Simulation summary

Formula & Space group & Theory & Computed band gap E$_g$ [eV] \\
\hline
orthorhombic ScSbSe$_3$ & Pnma, orthorhombic & HSE & 1.74 \\